Simulation summary

[DFT (r2SCAN)] monoclinic Mo3Ho2Si4 (space group P21/c): ε2 at 3 eV excluding the intraband (Drude) term = 16, ε2 at 5 eV excluding the intraband (Drude) term = 10
[DFT (r2SCAN)] Pd3Pt2Au3 (space group Immm): ε2 at 0.5 eV excluding the intraband (Drude) term = 91, ε2 at 0.75 eV excluding the intraband (Drude) term = 54, ε2 at 1 eV excluding the intraband (Drude) term = 41, ε2 at 1.25 eV excluding the intraband (Drude) term = 31, ε2 at 1.5 eV excluding the intraband (Drude) term = 25, ε2 at 2 eV excluding the intraband (Drude) term = 17
[DFT (r2SCAN)] orthorhombic Sn2RuY2 (space group Ibam): ε2 at 0.5 eV excluding the intraband (Drude) term = 51, ε2 at 0.75 eV excluding the intraband (Drude) term = 41, ε2 at 1 eV excluding the intraband (Drude) term = 22, ε2 at 1.25 eV excluding the intraband (Drude) term = 26, ε2 at 1.5 eV excluding the intraband (Drude) term = 23, ε2 at 2 eV excluding the intraband (Drude) term = 15
[r²SCAN+rVV10] orthorhombic NiBaSb2 (space group Fmm2): ε2 at 3 eV excluding the intraband (Drude) term = 6.1, ε2 at 5 eV excluding the intraband (Drude) term = 8.4